{"compound": "thermal ALD of Pt on Pt(111) with a Pt(CH3)2(cod) pulse, an O2 pulse and a final CH3OH pulse per cycle", "system": "doses: 10 Pa for 2 s then 100 Pa for 10 s then 100 Pa for 10 s, with 5 s purges, cod: 1,5-cyclooctadiene", "method": "a mean-field microkinetic model on r2SCAN+rVV10//rev-vdW-DF2 (worse than guessing on published processes)", "remark": "this model missed its lab check; depends on steps whose barriers are unknown; the precursor already loosens a ligand as it lands; the model has no sink for the precursor's carbon, so any that stays limits growth; self-limited growth, with solid C favoured", "net Pt growth per cycle (300 °C) [atoms/nm²]": 1.3}